First-principles data

CuAgLa2 in P4/mmm | r2SCAN meta-GGA | resistivity times mean free path, ρλ (in the basal plane): 11.34 10⁻¹⁶ Ω m² | resistivity times mean free path, ρλ (along c): 15.47 10⁻¹⁶ Ω m²
zirconium trialuminide (Al3Zr) in P4/mmm, keeping the Mg3Zr lattice | r2SCAN meta-GGA | resistivity times mean free path, ρλ (in the basal plane): 12.51 10⁻¹⁶ Ω m² | resistivity times mean free path, ρλ (along c): 9.863 10⁻¹⁶ Ω m²
NbGaN2 in P3m1 | r2SCAN meta-GGA | resistivity times mean free path, ρλ (in the basal plane): 17.03 10⁻¹⁶ Ω m² | resistivity times mean free path, ρλ (along c): 13.10 10⁻¹⁶ Ω m²
Zn2Co2Si in P-3m1 | GGA-PBEsol | resistivity times mean free path, ρλ (in the basal plane): 10.05 10⁻¹⁶ Ω m² | resistivity times mean free path, ρλ (along c): 20.43 10⁻¹⁶ Ω m² | Poisson's ratio (Hill average): 0.319 | longitudinal speed of sound in a polycrystal: 5.827 km/s | transverse speed of sound in a polycrystal: 3.002 km/s | elastic Debye temperature: 430.1 K
HfNi2Ge2 in I4/mmm | GGA-PBEsol | resistivity times mean free path, ρλ (in the basal plane): 12.77 10⁻¹⁶ Ω m² | resistivity times mean free path, ρλ (along c): 7.690 10⁻¹⁶ Ω m² | Poisson's ratio (Hill average): 0.355 | longitudinal speed of sound in a polycrystal: 4.853 km/s | transverse speed of sound in a polycrystal: 2.303 km/s | elastic Debye temperature: 317.9 K
AuLaSb in P63mc | r2SCAN meta-GGA (remark: doubtful: two programs disagree under PBEsol) | resistivity times mean free path, ρλ (in the basal plane): 81.25 10⁻¹⁶ Ω m²
CaCu2In in P4/mmm | r2SCAN meta-GGA | resistivity times mean free path, ρλ (in the basal plane): 12.50 10⁻¹⁶ Ω m² | resistivity times mean free path, ρλ (along c): 6.211 10⁻¹⁶ Ω m²
YIrNiP2 in I-4m2 | GGA-PBEsol | resistivity times mean free path, ρλ (in the basal plane): 17.15 10⁻¹⁶ Ω m² | resistivity times mean free path, ρλ (along c): 9.465 10⁻¹⁶ Ω m² | Poisson's ratio (Hill average): 0.372 | longitudinal speed of sound in a polycrystal: 5.094 km/s | transverse speed of sound in a polycrystal: 2.300 km/s | elastic Debye temperature: 315.5 K
PdIr2Ge3 in P4/mmm | GGA-PBEsol | resistivity times mean free path, ρλ (in the basal plane): 10.01 10⁻¹⁶ Ω m² | resistivity times mean free path, ρλ (along c): 7.637 10⁻¹⁶ Ω m² | Poisson's ratio (Hill average): 0.435 | longitudinal speed of sound in a polycrystal: 4.075 km/s | transverse speed of sound in a polycrystal: 1.385 km/s | elastic Debye temperature: 191.7 K
V2CO in R3m | r2SCAN meta-GGA | resistivity times mean free path, ρλ (in the basal plane): 6.759 10⁻¹⁶ Ω m² | resistivity times mean free path, ρλ (along c): 13.68 10⁻¹⁶ Ω m²
SrMg2Y in P4/mmm | r2SCAN meta-GGA | resistivity times mean free path, ρλ (in the basal plane): 13.12 10⁻¹⁶ Ω m² | resistivity times mean free path, ρλ (along c): 27.19 10⁻¹⁶ Ω m²
tetragonal germanium arsenide | r2SCAN meta-GGA | resistivity times mean free path, ρλ (in the basal plane): 8.306 10⁻¹⁶ Ω m² | resistivity times mean free path, ρλ (along c): 86.35 10⁻¹⁶ Ω m²
RuMoTaHf in P4mm | r2SCAN meta-GGA | resistivity times mean free path, ρλ (in the basal plane): 7.692 10⁻¹⁶ Ω m² | resistivity times mean free path, ρλ (along c): 11.39 10⁻¹⁶ Ω m²
NbZrC2 in R-3m | r2SCAN meta-GGA | resistivity times mean free path, ρλ (in the basal plane): 11.31 10⁻¹⁶ Ω m² | resistivity times mean free path, ρλ (along c): 10.15 10⁻¹⁶ Ω m²
GaCuMo4 in I422 | GGA-PBEsol | resistivity times mean free path, ρλ (in the basal plane): 25.86 10⁻¹⁶ Ω m² | resistivity times mean free path, ρλ (along c): 20.33 10⁻¹⁶ Ω m² | Poisson's ratio (Hill average): 0.345 | longitudinal speed of sound in a polycrystal: 5.812 km/s | transverse speed of sound in a polycrystal: 2.824 km/s | elastic Debye temperature: 386.6 K
GaAuMgSr in R3m | GGA-PBEsol | resistivity times mean free path, ρλ (in the basal plane): 13.46 10⁻¹⁶ Ω m² | resistivity times mean free path, ρλ (along c): 30.75 10⁻¹⁶ Ω m² | Poisson's ratio (Hill average): 0.262 | longitudinal speed of sound in a polycrystal: 3.234 km/s | transverse speed of sound in a polycrystal: 1.837 km/s | elastic Debye temperature: 208.2 K
Zn2Pt in I4/mmm | r2SCAN meta-GGA | resistivity times mean free path, ρλ (in the basal plane): 10.69 10⁻¹⁶ Ω m² | resistivity times mean free path, ρλ (along c): 7.540 10⁻¹⁶ Ω m²
W4V in R-3m | GGA-PBEsol | resistivity times mean free path, ρλ (in the basal plane): 8.647 10⁻¹⁶ Ω m² | resistivity times mean free path, ρλ (along c): 9.285 10⁻¹⁶ Ω m² | Poisson's ratio (Hill average): 0.302 | longitudinal speed of sound in a polycrystal: 5.287 km/s | transverse speed of sound in a polycrystal: 2.817 km/s | elastic Debye temperature: 378.9 K
Al3Ru2Mg in P4/mmm | GGA-PBEsol | resistivity times mean free path, ρλ (in the basal plane): 15.69 10⁻¹⁶ Ω m² | resistivity times mean free path, ρλ (along c): 27.18 10⁻¹⁶ Ω m² | Poisson's ratio (Hill average): 0.214 | longitudinal speed of sound in a polycrystal: 6.455 km/s | transverse speed of sound in a polycrystal: 3.895 km/s | elastic Debye temperature: 523.9 K
Sn2Ti in I4/mmm | r2SCAN meta-GGA | resistivity times mean free path, ρλ (in the basal plane): 9.099 10⁻¹⁶ Ω m² | resistivity times mean free path, ρλ (along c): 9.751 10⁻¹⁶ Ω m²
ZnNiBa in P-6m2 | r2SCAN meta-GGA | resistivity times mean free path, ρλ (in the basal plane): 19.50 10⁻¹⁶ Ω m² | resistivity times mean free path, ρλ (along c): 26.41 10⁻¹⁶ Ω m²
ZnAu2Sr in R-3m, keeping the SrRh2Zn lattice | r2SCAN meta-GGA | resistivity times mean free path, ρλ (in the basal plane): 10.39 10⁻¹⁶ Ω m² | resistivity times mean free path, ρλ (along c): 30.17 10⁻¹⁶ Ω m²
NiRuW2 in P4/mmm | r2SCAN meta-GGA | resistivity times mean free path, ρλ (in the basal plane): 9.062 10⁻¹⁶ Ω m² | resistivity times mean free path, ρλ (along c): 9.786 10⁻¹⁶ Ω m²
trinickel silicide (Ni3Si) in I4/mmm | GGA-PBEsol | resistivity times mean free path, ρλ (in the basal plane): 12.37 10⁻¹⁶ Ω m² | resistivity times mean free path, ρλ (along c): 5.231 10⁻¹⁶ Ω m²